Computed values

With HSE06, we obtain for a complex of germanium incorporated on the zirconium sublattice and silicon incorporated on the zirconium sublattice in monoclinic zirconium oxide [P2_1/c] (charge +1, spin 1/2, about C1 symmetry, nucleus: Zr with 7 O at 2.04 to 2.29 Å, 2.19 Å from the atom with the most spin) an e²qQ/h (⁹¹Zr) of -30.0 MHz, a η_EFG of 0.26, a N↑ − N↓ in the atom's Voronoi cell of -0.003 electrons, a l = 0 projected spin population in the atom's PAW sphere of -0.001 electrons and a d-orbital spin population in the atom's PAW sphere of -0.004 electrons.

With PBEsol on HSE06 geometries, we obtain for Mg on Hf's site next to a vacancy of O in HfZrO4 [Pc] (polar orthorhombic phase, Hf and Zr in alternate (001) planes, charge +1, spin 1/2, on the O site with 2 Hf and 1 Zr at a mean 2.11 Å, about C1 symmetry, nucleus: Zr with 7 O at 2.10 to 2.22 Å, 2.15 Å from the atom with the most spin) (remark: this charge is never the stable one) an e²qQ/h (⁹¹Zr) of 11.4 MHz and a N↑ − N↓ in the atom's Voronoi cell of -0.011 electrons.

With r²SCAN on HSE06 geometries, we obtain for a complex of barium incorporated on the hafnium sublattice and zirconium incorporated on the hafnium sublattice in monoclinic hafnium dioxide (charge -1, spin 1/2, about C1 symmetry, nucleus: Zr with 7 O at 1.93 to 2.28 Å, part of the defect, 4.68 Å from the atom with the most spin) (remark: this charge is never the stable one) an e²qQ/h (⁹¹Zr) of 39.2 MHz and a N↑ − N↓ in the atom's Voronoi cell of 0.000 electrons.

Calculations on a complex of nitrogen incorporated on the oxygen sublattice and phosphorus incorporated on the silicon sublattice in zircon (ZrSiO4) (charge +1, spin 1/2, about Cs symmetry, nucleus: Zr with 7 O at 2.09 to 2.30 Å and 1 N at 2.26 Å, 2.26 Å from the atom with the most spin) with PBEsol on HSE06 geometries yield an e²qQ/h (⁹¹Zr) of -19.7 MHz and a N↑ − N↓ in the atom's Voronoi cell of -0.006 electrons.